Calculated properties

Th7Ir3 (P63mc, hexagonal) was studied in r2SCAN, where its Fermi-level DOS including spin-orbit effects equals 1.07 per eV per atom.
Within r2SCAN, V6IrGa (Pm-3, cubic) is found to have a Fermi-level DOS including spin-orbit effects of 0.92 per eV per atom.